DFT results

Formula, Method, Remark, log10 k_f(200 °C) in s⁻¹, log10 k_f(300 °C) in s⁻¹, log10 k_f(400 °C) in s⁻¹, "log10 of the reverse rate coefficient in s⁻¹ per surface site at 300 °C, for unit coverages of the reacting species", log10 of the fraction of gas-phase collisions with the surface that lead to reaction at 300 °C
C2H4(ads) → 2 CH2(ads) on Pt(111), harmonic transition-state theory on optB88-vdW//rev-vdW-DF2, the same calculation in rev-vdW-DF2 missed its lab check on barriers, -8.3, -4.5, -1.9, 0.7, -9.2